DFT results

At the DFT (r2SCAN) level, substitutional platinum next to substitutional carbon in diamond cubic Si (charge 0, C3v symmetry, local vibrational mode: the 2nd highest of 2) (remark: less sure, as it changed much in a smaller cell) shows a fraction of the mode's kinetic energy localized on the defect's C atom of 0.79, a squared amplitude of the normalised mass-weighted eigenvector on a Si atom 1.96 Å from the defect C, larger of 2 such values of 0.04, a lower of the kinetic energy distribution (KED) fractions for the 2 silicon atoms 1.96 Å from the defect's carbon of 0.04, a kinetic energy distribution (KED) fraction for one silicon atom 1.94 Å from the defect's carbon of 0.03 and an angle between ⟨111⟩ and the displacement of the defect C atom of 6 degrees.
According to DFT (r2SCAN), an oxygen-site vacancy next to antisite silicon on the hafnium sublattice in hafnon (HfSiO4) (charge +2, Cs symmetry, local vibrational mode: the 2nd highest of 5, mostly of atoms other than the defect's Si, in a phonon gap) has a fraction of the mode's kinetic energy on an O atom 1.83 Å from the defect's Si (larger fraction of 2 such atoms) of 0.25, a fraction of the mode's kinetic energy on one O atom 1.89 Å from the defect Si atom of 0.16, a fraction of the mode's kinetic energy on a nearby Si atom (largest contribution among 4 such atoms) of 0.13, a fraction of the mode's kinetic energy on a nearby Si atom (2nd largest contribution among 4 such atoms) of 0.08, a mode kinetic energy fraction on the 3rd-largest contributor of 4 nearby Si atoms of 0.04 and a fraction of the mode's kinetic energy on an O atom 1.83 Å from the defect's Si (smaller fraction of 2 such atoms) of 0.03.
At the DFT (r2SCAN) level, Al on Si's site next to Si on N's site in β-Si3N4 [P63/m] (charge +2, C1 symmetry, local vibrational mode: the highest of 3, mostly of atoms other than the defect's Al, in a phonon gap) shows a fraction of the mode's kinetic energy on one N atom 2.06 Å from the defect Al atom of 0.45, a fraction of the mode's kinetic energy on one N atom 1.80 Å from the defect Al atom of 0.12, a kinetic energy distribution (KED) fraction for one nitrogen atom in the vicinity of the defect of 0.09, a kinetic energy distribution (KED) fraction for one silicon atom in the vicinity of the defect of 0.06 and a fraction of the mode's kinetic energy localized on the defect's Al atom of 0.03.
According to DFT (r2SCAN), a potassium interstitial next to carbon replacing silicon in low quartz (SiO2) (charge 0, C1 symmetry, local vibrational mode: the 2nd highest of 3, in a phonon gap) has a fraction of the mode's kinetic energy localized on the defect's C atom of 0.44, a fraction of the mode's kinetic energy on one O atom 1.39 Å from the defect C atom of 0.14, a kinetic energy distribution (KED) fraction for one oxygen atom in the vicinity of the defect of 0.09, a fraction of the mode's kinetic energy on one O atom 1.38 Å from the defect C atom of 0.08 and an angle of the mode eigenvector to the crystallographic c axis at the defect's carbon atom of 28 degrees.
According to DFT (r2SCAN), zirconium replacing hafnium next to carbon replacing oxygen in monoclinic HfO2 (charge +4, at a 3-fold site of O, C1 symmetry, local vibrational mode: the 3rd highest of 3) (remark: may lie within the host's longitudinal optical band) has a fraction of the mode's kinetic energy on one O atom 1.30 Å from the defect C atom of 0.45, a fraction of the mode's kinetic energy on one O atom 1.32 Å from the defect C atom of 0.39 and a fraction of the mode's kinetic energy localized on the defect's C atom of 0.12.
At the DFT (r2SCAN) level, carbon replacing aluminum next to carbon replacing aluminum in corundum (Al2O3) (charge -4, C1 symmetry, local vibrational mode: the 3rd highest of 5, mainly a stretch of O-C) shows a proportion of the vibrational mode's kinetic energy carried by one atom of the defect's carbon pair of 0.49, a fraction of the mode's kinetic energy on one O atom 1.36 Å from the defect C atom of 0.35, a mode kinetic energy fraction on the second of the defect's two C atoms of 0.07, a fraction of the mode's kinetic energy on one O atom 1.44 Å from the defect C atom of 0.03 and a tilt of the oscillation direction away from the c-axis for one of the two C atoms of the defect complex of 42 degrees.
At the DFT (r2SCAN) level, a hydrogen interstitial next to beryllium replacing gallium in zinc blende GaAs (charge 0, C3v symmetry, local vibrational mode: the 4th highest of 4) shows a fraction of the mode's kinetic energy localized on the defect's Be atom of 0.86 and an angle between ⟨111⟩ and the displacement of the defect Be atom of 1 degrees.
According to DFT (r2SCAN), boron replacing silicon in 4H-SiC (4H polytype, charge -1, C3v symmetry, local vibrational mode: the 2nd highest of 3, 2-fold degenerate, in a phonon gap) has a fraction of the mode's kinetic energy on a C atom 1.77 Å from the defect's B atom (largest fraction among 3 such atoms) of 0.24, a kinetic energy fraction of the mode localized on the 2nd largest contributor of the 3 C neighbors at 1.77 Å from the defect B of 0.20, a fraction of the mode's kinetic energy on a C atom 1.77 Å from the defect's B atom (3rd largest fraction among 3 such atoms) of 0.18 and a fraction of the mode's kinetic energy localized on the defect's B atom of 0.14.
According to DFT (r2SCAN), a hydrogen interstitial next to silicon replacing gallium in wurtzite GaN [P63mc, hexagonal] (charge 0, Cs symmetry, local vibrational mode: the 6th highest of 11, mostly of atoms other than the defect's H and Si) (remark: may lie within the host's longitudinal optical band) has a highest single-atom kinetic energy fraction of the mode among 3 N neighbors at 1.82 Å from the defect Si atom of 0.25, a fractional contribution to the mode's kinetic energy from the 2nd largest contributor of 3 nitrogen atoms 1.82 Å from the defect's silicon of 0.19, a proportion of the vibrational mode's kinetic energy carried by an N neighbour 1.82 Å away from the Si of the defect (3rd greatest share of 3 such neighbours) of 0.14, a fraction of the mode's kinetic energy on a nearby N atom (largest contribution among 3 such atoms) of 0.10, a fraction of the mode's kinetic energy on a nearby N atom (2nd largest contribution among 3 such atoms) of 0.10 and a mode kinetic energy fraction on the 3rd-largest contributor of 3 nearby N atoms of 0.09.
According to DFT (r2SCAN), a hydrogen interstitial next to carbon replacing oxygen in ZrHfO4 [Pc, monoclinic] (polar orthorhombic phase, Hf and Zr in alternate (001) planes, charge -3, at a 4-fold site of O, C1 symmetry, local vibrational mode: the 2nd highest of 4) (remark: the structure may be metastable in r2SCAN) has a fraction of the mode's kinetic energy localized on the defect's H atom of 0.96.
According to DFT (r2SCAN), a vacancy of As next to interstitial H in zinc-blende AlAs [F-43m] (charge -2, Cs symmetry, local vibrational mode: the 4th highest of 4, mostly of atoms other than the defect's H, in a phonon gap) has a fraction of the mode's kinetic energy on one Al atom 1.62 Å from the defect H atom of 0.49, a fraction of the mode's kinetic energy localized on the defect's H atom of 0.10, a fraction of the mode's kinetic energy on one Al atom 1.83 Å from the defect H atom of 0.07, a kinetic energy distribution (KED) fraction for one arsenic atom in the vicinity of the defect of 0.07 and a kinetic energy distribution (KED) fraction for one aluminum atom in the vicinity of the defect of 0.07.
At the DFT (r2SCAN) level, an indium-site vacancy next to nitrogen replacing oxygen in bixbyite In2O3 (charge +4, C1 symmetry, local vibrational mode: the 3rd highest of 6 found about its light atoms, mainly a stretch of O-N) (remark: further local modes may be missing) shows a fraction of the mode's kinetic energy on one O atom 1.30 Å from the defect N atom of 0.41, a fraction of the mode's kinetic energy on one O atom 1.24 Å from the defect N atom of 0.24, a fraction of the mode's kinetic energy on one O atom 1.23 Å from the defect N atom of 0.24 and a fraction of the mode's kinetic energy localized on the defect's N atom of 0.12.
At the DFT (r2SCAN) level, the oxygen self-interstitial next to aluminum replacing gallium in ZnGaInO4 [P2/m, monoclinic] (Ga and Zn ordered in rows, charge +2, C1 symmetry, local vibrational mode: the 5th highest of 5, mostly of atoms other than the defect's O and Al) (remark: may lie within the host's longitudinal optical band) shows a kinetic energy distribution (KED) fraction for one oxygen atom in the vicinity of the defect of 0.38, a fraction of the mode's kinetic energy on an O atom 1.77 Å from the defect's Al (larger fraction of 2 such atoms) of 0.18, a fraction of the mode's kinetic energy on an O atom 1.77 Å from the defect's Al (smaller fraction of 2 such atoms) of 0.17, a fraction of the mode's kinetic energy localized on the defect's Al atom of 0.03 and a fraction of the mode's kinetic energy localized on the defect's O atom of 0.03.